According to PET-OMat-S (machine-learned potential), tetragonal NaAg₂PS₄ (I4̄2m, tetragonal) has a G_VRH of 15.79 GPa, a VRH-averaged elastic modulus E of 42.05 GPa, an elastic constant C11 of 65.37 GPa, an elastic constant C12 of 34.54 GPa, an elastic constant C13 of 32.91 GPa and an elastic constant C33 of 48.08 GPa.
According to SevenNet-l3i5 (machine-learned potential), triclinic ordered CdGeP₀.₅As₀.₅Bi (P1, triclinic) (P1 ordering, 50% unlike pairs) has a G_VRH of 8.15 GPa, a VRH-averaged elastic modulus E of 22.77 GPa, a maximum zone-centre phonon frequency ω_max of the modelled cell of 324.2 1/cm, a configurational energy (C2 ordering taken as zero) of -13.53 meV per atom, a polycrystalline Poisson's ratio ν (Hill average) of 0.397 and a longitudinal acoustic velocity (polycrystalline average) of 2.773 km s⁻¹.
At the PET-OMAD-S+D3(BJ) (machine-learned potential) level, RbMg4As3 (P4/mmm) shows a G_VRH of 22.28 GPa, a VRH-averaged elastic modulus E of 54.40 GPa, an elastic constant C11 of 86.16 GPa, an elastic constant C12 of 19.99 GPa, an elastic constant C13 of 12.86 GPa and an elastic constant C33 of 44.89 GPa.
At the r2SCAN level, hexagonal CsAcS₂ (P6₃/mmc, hexagonal) shows a G_VRH of 19.26 GPa, a VRH-averaged elastic modulus E of 49.03 GPa, an elastic constant C11 of 67.40 GPa, an elastic constant C12 of 25.34 GPa and an elastic constant C13 of 20.66 GPa.
At the PET-OMat-S (machine-learned potential) level, tetragonal CaAl₂Te₄ (I422, tetragonal) shows a G_VRH of 10.81 GPa, a VRH-averaged elastic modulus E of 28.37 GPa, an elastic constant C11 of 29.04 GPa, an elastic constant C12 of 25.41 GPa, an elastic constant C13 of 13.14 GPa and an elastic constant C33 of 71.42 GPa.
At the GFN1-xTB (tight binding) level, Ga2Al3PAs4 (Imm2) shows a G_VRH of 30.67 GPa, a VRH-averaged elastic modulus E of 79.34 GPa, a polycrystalline Poisson's ratio ν (Hill average) of 0.293, an empirical Vickers hardness estimate of 4.631 GPa, a longitudinal acoustic velocity (polycrystalline average) of 5.061 km s⁻¹ and a transverse sound velocity v_t of the polycrystalline aggregate of 2.737 km s⁻¹.
According to PBEsol, hexagonal LaFe₂Sn (P6₃/mmc, hexagonal) has a G_VRH of 35.29 GPa, a VRH-averaged elastic modulus E of 92.75 GPa, an elastic constant C11 of 171.6 GPa, an elastic constant C12 of 99.80 GPa, an elastic constant C13 of 39.28 GPa and an elastic constant C33 of 101.9 GPa.
According to r2SCAN, monoclinic yttrium disulfide (C2/m, monoclinic) (using the LuS₂ cell parameters) has a G_VRH of 35.25 GPa, a VRH-averaged elastic modulus E of 94.21 GPa, a polycrystalline Poisson's ratio ν (Hill average) of 0.337, a longitudinal acoustic velocity (polycrystalline average) of 6.037 km s⁻¹ and a transverse sound velocity v_t of the polycrystalline aggregate of 2.997 km s⁻¹.
At the MACE-MPA-0 (machine-learned potential) level, tetragonal Sr₂Rh₄NiP₃ (P4̄m2, tetragonal) shows a G_VRH of 40.08 GPa, a VRH-averaged elastic modulus E of 109.0 GPa, an elastic constant C11 of 167.5 GPa, an elastic constant C12 of 92.10 GPa, an elastic constant C13 of 111.8 GPa and an elastic constant C33 of 221.6 GPa.
At the PET-OMat-S (machine-learned potential) level, rhombohedral SrPtBr₆ (R3̄, rhombohedral) (using the SrNiBr₆ cell parameters) shows a G_VRH of 8.13 GPa, a VRH-averaged elastic modulus E of 22.30 GPa, an elastic constant C11 of 41.88 GPa, an elastic constant C12 of 21.42 GPa, an elastic constant C13 of 21.70 GPa and an elastic constant C33 of 46.61 GPa.
At the MACE-MPA-0 (machine-learned potential) level, Pt2PbSi2 (P63/mmc) shows a G_VRH of 26.41 GPa, a VRH-averaged elastic modulus E of 73.16 GPa, an elastic constant C11 of 123.8 GPa, an elastic constant C12 of 92.02 GPa, an elastic constant C13 of 91.95 GPa and an elastic constant C33 of 166.8 GPa.
According to MACE-MPA-0 (machine-learned potential), monoclinic PdAg (P2₁/m, monoclinic) (using the AuAg cell parameters) has a G_VRH of 29.13 GPa, a VRH-averaged elastic modulus E of 76.85 GPa, a polycrystalline Poisson's ratio ν (Hill average) of 0.319, a longitudinal acoustic velocity (polycrystalline average) of 3.330 km s⁻¹, a transverse sound velocity v_t of the polycrystalline aggregate of 1.717 km s⁻¹ and a Debye temperature from elastic constants of 218.4 K.
According to MACE-MPA-0 (machine-learned potential), monoclinic La₄SbP₂Se (P2/m, monoclinic) has a G_VRH of 39.02 GPa, a VRH-averaged elastic modulus E of 97.31 GPa, a polycrystalline Poisson's ratio ν (Hill average) of 0.247, a longitudinal acoustic velocity (polycrystalline average) of 4.502 km s⁻¹, a transverse sound velocity v_t of the polycrystalline aggregate of 2.611 km s⁻¹ and a Debye temperature from elastic constants of 278.6 K.
According to MACE-MPA-0 (machine-learned potential), tetragonal ScFeBC (P4/nmm, tetragonal) has a G_VRH of 57.30 GPa, a VRH-averaged elastic modulus E of 149.4 GPa, an elastic constant C11 of 197.0 GPa, an elastic constant C12 of 113.5 GPa, an elastic constant C13 of 78.37 GPa and an elastic constant C33 of 208.6 GPa.
At the PET-OMat-S (machine-learned potential) level, orthorhombic BaMn₃O₄ (Cmmm, orthorhombic) shows a G_VRH of 28.65 GPa, a VRH-averaged elastic modulus E of 74.95 GPa, a polycrystalline Poisson's ratio ν (Hill average) of 0.308, a longitudinal acoustic velocity (polycrystalline average) of 4.841 km s⁻¹, a transverse sound velocity v_t of the polycrystalline aggregate of 2.550 km s⁻¹ and a Debye temperature from elastic constants of 328.6 K.
At the MACE-MPA-0 (machine-learned potential) level, monoclinic AgVI₄ (C2, monoclinic) shows a G_VRH of 2.20 GPa, a VRH-averaged elastic modulus E of 5.54 GPa, a maximum zone-centre phonon frequency ω_max of the modelled cell of 256.2 1/cm, a polycrystalline Poisson's ratio ν (Hill average) of 0.259, a longitudinal acoustic velocity (polycrystalline average) of 1.278 km s⁻¹ and a transverse sound velocity v_t of the polycrystalline aggregate of 0.730 km s⁻¹.